Rh4 Y5 (Pnma), (101) surface plane
functional: r²SCAN
E_surf: 1.25 J m-2

ordered Ti₂OsIr₂Ge₀.₇₅Si₁.₂₅ (R3m), (101̄4) surface plane
functional: r²SCAN
remark: may be polar
E_surf: 2.20 J m-2

CdZnS2 (R32), (0001) surface
functional: r²SCAN+rVV10
E_surf: 0.35 J m-2

Bi13 O24 Y3 (R3), (011̄2) surface plane
functional: r²SCAN
E_surf: 0.56 J m-2

B20 PtAl (P213), (210) surface
functional: r²SCAN
E_surf: 1.85 J m-2

As1 Ga3 Ge2 Mo3 (C2), (201) surface plane
functional: r²SCAN+rVV10
E_surf: 1.81 J m-2

zinc-blende silver chloride, (100) surface plane
functional: r²SCAN+rVV10
E_surf: 0.11 J m-2

O6 Te1 W1 (R3̄), (011̄2) surface plane
functional: r²SCAN
remark: may be polar
E_surf: 1.74 J m-2

KZr2N2Se2 (R-3m), (01-18) surface
functional: r²SCAN
E_surf: 0.45 J m-2

Ga2 Mg1 N4 Sn1 (P4̄2₁c), (102) surface plane
functional: r²SCAN
E_surf: 2.25 J m-2

B14O (R3m), (02-21) surface
functional: r²SCAN
remark: may be polar
E_surf: 1.62 J m-2

La3Y2Al3O12 (Ia-3d), (211) surface
functional: GGA-PBEsol
remark: may be polar
E_surf: 1.63 J m-2